DFT results

Q: What does LDA (VWN) give for a sheet of Sb2S2Te (#166) (2 ML)?
A: The theoretical smallest direct gap is 1.034 eV.